When wurtzite GaN with 16.7% Sc on the cation sublattice, the Sc atoms occupying only every other basal plane (stress: 0, cell: Ga40Sc8N48, polarization reversal path: lowest found without constraints, formula units switched: 48) is calculated with r2SCAN+rVV10 (remark: not checked against measurements), the ΔEsw (switching barrier) is 102.6 meV per formula unit.
When polar orthorhombic Hf0.5Zr0.5O2 (space group 29) with cation-site Sc at 6.25% and compensating O vacancies on 1.56% of the O sublattice (uniform cation-plane-crossing switching path through Pbcm (oxygen crosses), (111) film, ε_biax = +3%, one quasirandom Hf15Zr15Sc2O63 cell) is calculated with r2SCAN (remark: not checked against measurements), the ΔEsw (switching barrier) is 179.1 meV per formula unit, the energy of the polarization-reversed state with respect to the starting state, for a fixed dopant arrangement is -6.3 meV per formula unit and the spontaneous polarization Ps (half the switched charge along c) is 76.7 μC/cm².
When Pca2₁ ZrO2 ((001) orientation, +2% biaxial strain, uniform P reversal, polar ↔ spacer layer exchange) is calculated with RPA@r2SCAN on r2SCAN+rVV10 geometries (remark: not checked against measurements), the ΔEsw (switching barrier) is 47.6 meV per formula unit.
When scandium-doped wurtzite AlN (33.3% of cation sites) ((0001) film biaxially strained by +1%, one Al32Sc16N48 SQS, P reversal in 48 f.u., lowest path found, path unconstrained) is calculated with r2SCAN (remark: not checked against measurements), the ΔEsw (switching barrier) is 53.8 meV per formula unit.